DFT results

Task: estimate the r²SCAN+rVV10 with PBEsol's Born charges and ε∞ result for TiO2 in the rutile structure with La on 1 of the Ti sites and F on 1 of the O sites in 16 formula units (most stable configuration found, fully relaxed cell, monoclinic Cm, parent rutile axes with a ≤ b, monodomain, constant strain, T = 0 K) (remark: this method missed its lab check; the rutile cell is partly reconstructed; the rutile cell can't hold a distortion that may lower it; the cell is polar, so this may be a frozen ferroelectric's response; undoped rutile TiO2 comes out much too soft).
Answer: minimum eigenvalue of the total (electronic + ionic) dielectric tensor 48.1, intermediate principal component of the diagonalized static dielectric tensor 212 and ε_static (largest eigenvalue) 245

Task: estimate the r²SCAN result for the point defect H(i) in 4H-SiC (4H polytype, charge +1, atom: Si with 4 C at 1.86 to 1.96 Å, 3.0 Å from the defect).
Answer: Si Bader charge q (ground state) 2.74 e and Bader charge difference Δq of Si (defective minus pristine crystal) 0.00 e

Task: estimate the ωB97M-V/SMD//B3LYP-D4 with no outer waters result for the monoanion [TeO(C2H3O2)(OH)4]⁻ in water solution (octahedral, singlet, ligand bound by 1 carboxyl O; ligand, in any protonation state: acetate).
Answer: E_HOMO -10.438 eV, lowest virtual orbital energy εL (possibly a diffuse state) -0.134 eV, continuum solvation free energy ΔG_solv -292.8 kJ mol⁻¹ and electric dipole moment with respect to the center of mass 4.95 D

Task: estimate the rev-vdW-DF2 result for the O3 adsorbate on Rh(111) precovered with ethylcyclopentadienyl at an areal density of 1.9 nm⁻² (A = 1.57 nm²) (remark: includes a transfer of charge that depends on the cell, and is probably overstated; an adsorbed state may be short-lived; only a state on top of the layer, and a chemisorbed one may have been missed; it may split as it lands).
Answer: longest oxygen-oxygen bond length in the adsorbate 1.33 angstrom

Task: estimate the B2GP-PLYP-D3(BJ)//ωB97X-D3(BJ) result for gaseous BMeF (name: fluoro(methyl)boron).
Answer: adiabatic IP 6.90 eV

Task: estimate the LAK on r²SCAN geometries result for a Zn atom (bonded to 4 O; 3.51 Å from the defect) at interstitial H (charge -1; as H on metal; nearest metals Zn at 1.7 Å, Zn at 1.7 Å, Zn at 2.5 Å, Zn at 2.7 Å and Zn at 2.8 Å) in amorphous InZnO_x (In/Zn = 1/3) (remark: such values missed their lab check; a learned potential made the glass; usually not the lowest form at this charge).
Answer: C_Q(⁶⁷Zn) -12.2 MHz

Q: What does PBEsol ΔSCF on r²SCAN+rVV10 geometries give for a Cl atom (bonded to Ta, and to Cu of the surface; one of 4 alike) of intact adsorbed TaCl5 on adsorbate-free Cu (111) facet (adsorbed at an areal density of 1.14/nm²) (remark: not checked against measurements)?
A: The Cl 2p3/2 CLS w.r.t. Ta-bound Cl in TaCl5(g) (heavy-neighbour distance 2.32 Å, adsorbate-free surface WF added) is -1.88 eV.

Q: What does ωB97M-V/SMD//B3LYP-D4 with no outer waters give for the monoanion [SbCl(OH)3]⁻ in water solution (seesaw geometry, singlet state)?
A: The intrinsic atomic orbital partial charge on antimony is 1.53 e, the IAO charge q(Cl) of the ligand atom is -0.79 e, the mean partial charge per coordinated hydroxide in the intrinsic atomic orbital basis is -0.58 e and the q_IAO(most positive H) is 0.382 e.

Task: estimate the HSE result for F on O's site in HfZrO4 [Pc] (polar orthorhombic phase, Hf and Zr in alternate (001) planes, charge 0, spin 1/2, on the O site with 1 Hf and 2 Zr at a mean 2.11 Å, about C1 symmetry, nucleus: Hf with 7 O at 2.05 to 2.25 Å, 3.25 Å from the atom with the most spin) (remark: hardly checked against measurements for such a metal; the isotropic part lacks core polarization).
Answer: smallest-magnitude principal value of the ¹⁷⁷Hf hyperfine tensor -2.99 MHz, intermediate-magnitude principal value of the ¹⁷⁷Hf hyperfine tensor -9.65 MHz and ¹⁷⁷Hf HFC principal value Aii (greatest in magnitude) -11.5 MHz

Q: What does r²SCAN+rVV10 give for the reaction O-H* + SiMe3(NHSiMe3) → O-SiMe3* + SiMe3(NH2) (SiMe3(NHSiMe3) = hexamethyldisilazane) on non-crystalline SiO2 with 4.1 surface OH groups per square nanometer (supercell area of 1.45 nm²) (remark: one patch of a glass that a learned potential made; the reference surface relaxed to a lower form; the slab has a lower form)?
A: The newly formed Si-O bond length in the product is 1.69 angstrom.

Q: What does TASK give for V_O defect in the interface region of a-Hf0.5Zr0.5O2 on a-SiO2 (at a depth of 2.7 Å in amorphous Hf0.5Zr0.5O2 from interface 1, with 2 Hf and 1 Zr nearest neighbors) (remark: one site in one model; includes a wider rearrangement of the stack; not converged with the cell's size; a lower structure may be missing; the same calculation in HSE06 missed its lab check)?
A: The effective correlation energy U_eff at charge state +1 is -0.49 eV.

Task: estimate the rev-vdW-DF2//r²SCAN+rVV10 result for the reaction hexyne → C6H9* + H* (by C-H scission, on the surface's metal atoms; hexyne = 3-hexyne) on pristine TiN(100) (supercell area of 1.16 nm²) (remark: r2SCAN+rVV10 missed its lab check on barriers).
Answer: activation energy from the adsorbed state 1.21 eV and ΔE‡ relative to the separated reactants 0.46 eV

Task: estimate the HSE06 on r²SCAN geometries result for an O atom (bonded to 2 In, 1 Ga and 1 Zn; 2.95 Å from the defect) at an O vacancy (charge +2; the missing O was bonded to 2 In and 2 Ga; nearest metals Ga at 2.2 Å, In at 2.3 Å, Ga at 2.3 Å, In at 2.7 Å and Zn at 3.0 Å) in amorphous InGaZnO4 (remark: such values missed their lab check; a learned potential made the glass; includes a lasting rearrangement of the glass).
Answer: ¹⁷O quadrupolar coupling constant C_Q 1.37 MHz

Q: What does HSE06+rVV10 on r²SCAN+rVV10 geometries give for one W atom on a free-standing octahedral (1T) SnS2 monolayer missing one S atom from the upper face and a nearest S atom from the lower face (remark: the same calculation in r2SCAN+rVV10 missed its lab check)?
A: The saddle-point energy for passing through, measured from the free-atom limit is -4.92 eV and the energy at the through-sheet saddle point with respect to an adatom on the defect-free sheet is -0.34 eV.

Task: estimate the a mean-field microkinetic model on rev-vdW-DF2 (worse than guessing on published processes) result for the thermal ALD cycle IrH(PF3)4 / purge / (CH3)2NNH2 / purge for Ir on Ir(111) (doses: 10 Pa for 2 s then 100 Pa for 10 s, with 5 s purges) (remark: this model missed its lab check; no growth of Ir, with solid C favoured; that may be false, as this functional puts deposition too far uphill).
Answer: net per-cycle Ir growth at 100 °C 0.00 atoms/nm², net per-cycle Ir growth at 200 °C 0.00 atoms/nm² and net per-cycle Ir growth at 400 °C 0.022 atoms/nm²

Task: estimate the r²SCAN+rVV10//rev-vdW-DF2 result for the SiF/W(110) adsorption system (remark: the same calculation in rev-vdW-DF2 missed its lab check).
Answer: ΔEf (vs. HF(g), SiH4(g), H2(g)) -3.06 eV

Task: estimate the DD-r²SCAN result for a V(N)-In(Ga) pair in α-GaN (net spin moment: 0 μB for charge +1, 1 μB for charge 0) (remark: the carrier changes its orbital on the way; from an extrapolated curve; such barriers missed their lab check, and real ones can be far lower).
Answer: classical electron capture barrier at charge +1 from the configuration coordinate diagram 0.02 eV

Task: estimate the detailed balance with unit sticking on optB88-vdW//rev-vdW-DF2 result for CH3I adsorbed on Co/Si-terminated CoSi(100) (remark: the same calculation in rev-vdW-DF2 missed its lab check on binding energies).
Answer: common logarithm of the desorption rate coefficient k_des in s⁻¹ at 200 °C 4.8, common logarithm of the desorption rate coefficient k_des in s⁻¹ at 300 °C 6.5 and common logarithm of the desorption rate coefficient k_des in s⁻¹ at 400 °C 7.7

Q: What does PBE0-D3(BJ)//ωB97X-D3(BJ) give for the gas-phase dissociative electron attachment e⁻ + i-C3F7 → CF3CCF3 + F⁻ (parent molecule: heptafluoroisopropyl radical) (remark: not checked against measurements)?
A: The thermodynamic threshold energy at 0 K is 1.85 eV.

Q: What does scalar-relativistic MP2 give for an isolated pair of neutral F and Rb atoms (lowest electronic state found, relative to the separate atoms) (remark: not checked against measurements)?
A: The interatomic potential at 1.6 Å is -0.305 eV and the interatomic potential at 1.8 Å is -3.489 eV.

Task: estimate the r²SCAN result for zinc blende Al0.67Sc0.33N with Gd on 4.17% of the cation sites (stress-free, one quasi-random Al30Sc16Gd2N48 cell) (remark: not checked against measurements).
Answer: E − Ewz 120.2 meV per formula unit

Q: What does PBEsol + Boltzmann transport with a constant relaxation time give for D024 HfPt3 (structure optimized with r2SCAN) (remark: the same calculation in r2SCAN missed its lab check on Hall coefficients for a constant mean free path; a component's sign depends on the scattering that is assumed)?
A: The low-field Hall coefficient R0 for H ∥ a at T = 295 K is 31.5 ×10⁻¹⁰ m³/C, the 295 K low-field ordinary Hall coefficient (B along c, electrons negative, holes positive) is 103 ×10⁻¹⁰ m³/C and the low-field ordinary Hall constant at 295 K, averaged over field directions (positive if hole-like) is 55.5 ×10⁻¹⁰ m³/C.

Q: What does r²SCAN give for B substituting for Si at the coincidence interface of tetragonal MoSi2(110) with Ta-terminated WC-type TaN(0001) (1 solute per 0.71 nm², 4:9 surface unit cell match, twist angle 0.1°, TaN strain 2.8% and 2.5%) (remark: not checked against measurements; an idealized interface, with no sites tried inside the TaN)?
A: The segregation energy at the most stable site, relative to a substitutional site in bulk MoSi2 (negative = favorable segregation) is -1.15 eV.

Task: estimate the r²SCAN result for an As dangling bond (backed by two Ga) with added H near the interface of Al2O3 on As-terminated GaAs(001) (0.7 Å below the upper Al2O3/As-terminated GaAs(001) interface (interface 1), in the GaAs) (remark: one site in one model; this method missed its lab check).
Answer: As–H bond length in charge state 0 1.554 angstrom, harmonic As-H stretching-mode wavenumber (q = 0) 1937 1/cm, As-H stretching-mode wavenumber including anharmonicity, charge state 0 1843 1/cm, harmonic As–²H stretching frequency, charge state 0 1380 1/cm and anharmonic As–D stretching-mode wavenumber (q = 0) 1332 1/cm

Task: estimate the rev-vdW-DF2 result for the reaction CH2CHCHCH2* + O* → CH2CHCHCH* + OH* on Ru(10-11).
Answer: d(C–H) at the transition state for the bond being cleaved 1.37 angstrom, H···O distance in the TS geometry (bond making) 1.36 angstrom, modulus of the imaginary harmonic frequency of the transition structure on a rigid slab 1539 1/cm, net adsorbate charge at the transition state from Bader analysis -1.16 e and zero-point energy contribution to the forward activation barrier -0.12 eV

Q: What does LAK on r²SCAN geometries give for an O atom (bonded to 1 Ga and 2 Zn; 2.93 Å from the defect) at an O vacancy (charge +2; the missing O was bonded to 1 Ga and 3 Zn; nearest metals Zn at 2.1 Å, Zn at 2.2 Å, Zn at 2.3 Å, Ga at 2.4 Å and Zn at 3.5 Å) in amorphous Ga-Zn oxide (Ga:Zn = 1:5) (remark: such values missed their lab check; a learned potential made the glass; includes a lasting rearrangement of the glass)?
A: The ¹⁷O quadrupolar coupling constant C_Q is 4.70 MHz.

Task: estimate the r²SCAN with HSE06 band edges result for the point defect Ga(B) in BN [F-43m] (growth conditions chosen to minimise the dopant's formation energy, chemical potentials of -0.27 eV (Ga) and -1.6 eV (B) referenced to the elements) (remark: not converged with the cell's size; not checked against measurements).
Answer: defect formation energy of the 0 charge state for EF at the valence band edge 3.38 eV and formation energy (EF = Eg/2) 3.38 eV

Task: estimate the transition-state theory on rev-vdW-DF2//r²SCAN+rVV10 result for MoO2Cl2 adsorbed on a full inhibitor layer of (dimethylamino)trimethylsilane (bound by SiMe3(NMe2) + H* → SiC3H9* + C2H7N; 2.7 per nm²) on amorphous MoO3, OH coverage 4.1 nm⁻² (native MoOx model) (at a gas pressure of 10 Pa, in a 1.46 nm² simulation cell) (remark: not checked against measurements; a surface atom is drawn up, over an unknown barrier; one patch of a glass that a learned potential made; with estimated vibrations).
Answer: log10 of the fractional coverage of physisorbed or chemisorbed intact molecules in equilibrium with the gas at 400 °C, not counting reactions -12.1

Q: What does HISS give for the point defect V(As) in zinc blende GaAs (net spin moment: 0 μB for charge +3, 1 μB for charge +2) (remark: one charge is never the lowest (negative U); this method missed its lab check)?
A: The (3+/2+) triple donor level above the valence band is 0.43 eV and the (3+/2+) triple donor level below the conduction band is 1.29 eV.

Q: What does PBE0-D3(BJ)//ωB97X-D3(BJ) give for the gas-phase dissociation Nb(NtBu)(NEt2)3 → Nb(NEt2)3 + NtBu (remark: not checked against measurements)?
A: The D_0 is 5.49 eV.

Q: What does r²SCAN+rVV10 give for the H-capped Si(100)-(2×1) dimer surface, one H per dimer atom, after Br substitution of 6.8 H per square nanometre (cell area 1.18 nm²) (remark: this method missed its lab check on level shifts)?
A: The slab VBM vs. vacuum is -5.92 eV and the conduction band edge position of the slab vs. vacuum is -4.67 eV.

Q: What does HISS give for an undercoordinated Si site (one dangling bond, back bonds to Ge, O and Si) with additional fluorine near the interface of HfO2/SiO2 on (001)-oriented Si0.5Ge0.5 pseudomorphically strained to Si (0.4 Å into the Si0.5Ge0.5 from interface 4, lower (001) face of Si0.5Ge0.5 against SiO2) (remark: one site in one model; shallow levels aren't counted; a lower structure may be missing)?
A: The sole stable charge state within the Si0.5Ge0.5 band gap is 0.00 e.